Simulation summary

compound; symmetry; case; observed; functional; remark; formation energy [eV per atom]
Ba₂LaRuO₆; P1̄, #2; -; -; PBEsol; -; -2.46
SnSi₅C₂; Pmm2, #25; -; -; HSE06; doubtful: it includes the strain energy of another functional's geometry; 0.57
Ca2Ag2CuNi7; Pm; -; -; r²SCAN; -; -0.01
Ti₅CoSi₂; P4̄m2, #115; -; -; LAK; doubtful: it includes the strain energy of another functional's geometry; -0.32
LuSc3Ru6Ni2; R3m; -; -; PET-OMat-S (machine-learned potential); -; -0.40
CaNiO₃; P6₃mc, #186; -; -; PBEsol; -; -1.70
CsTl2NbTe4; I-42m; -; -; PET-OMAD-S (machine-learned potential); -; -0.41
Nb₅Pb; Cmmm, #65; -; -; PET-MAD-S 1.6 (machine-learned potential); -; 0.05
Ge₂PbC₂; Ima2, #46; -; -; TM; doubtful: it includes the strain energy of another functional's geometry; 0.72
LiNCO; R-3; -; -; rev-vdW-DF2; -; -0.32
BaPt3B; P4mm; -; -; r²SCAN; -; -0.54
Cu₂CdSnS₃Se; Cm, #8; Cm order with 50% unlike pairs; -; PET-OMAD-S (machine-learned potential); -; -0.35
8H-ZnS; -; started as P63mc; ZnS (zincblende, F-43m): formation enthalpy = -206 kJ/mol (298.15 K); PBEsol; -; -0.81
Pb₃Zn₂S₂Te₃; Imm2, #44; -; -; PBEsol; -; -0.25
NaBi₂TaO₆; R3, #146; R3 order with 29% unlike pairs; -; MACE-MPA-0 (machine-learned potential); -; -2.04
CrPt6Cu; Fm-3m; -; -; PET-OMat-S (machine-learned potential); -; -0.18
Sc3IrO6; R-3; -; -; MACE-MPA-0 (machine-learned potential); -; -2.89
Hf₆GeAs₂; P3, #143; -; -; revTPSS; doubtful: it includes the strain energy of another functional's geometry; -0.82
BaTiSe₃; P3m1, #156; -; -; LAK; -; -1.29
TiHfCN; P4/mmm, #123; -; -; PET-OMAD-S (machine-learned potential); -; -1.49
V₄WRu; P4/mmm, #123; -; -; AM05; doubtful: it includes the strain energy of another functional's geometry; -0.21
scotlandite (PbSO₃); -; -; PbSO3 (phase not stated): formation enthalpy = -669.9 kJ/mol (298 K); LDA; -; -1.69
KLaAs; Imm2; -; -; PBEsol; -; -0.54
Hf3Zr3PtPd; R3; -; -; HSE06; -; -0.44